DFT results

Within B3LYP-D4/C-PCM, the first transition state in the aqueous cleavage of the Si-O bond of SiF3-OSi(OH)3 (a cluster model of SiO2) by H3PO4 (3 further explicit waters, etchant at 1 mol/L, associative path; at this point: Si-O forms and H transfer) is found to have an internuclear distance of the scissile Si–O bond to the leaving group of 1.600 angstrom, a magnitude of the imaginary wavenumber of 168 cm⁻¹, a silicon–oxygen separation along the forming bond of 2.247 angstrom and a forming bond–leaving group bond angle of 85 deg.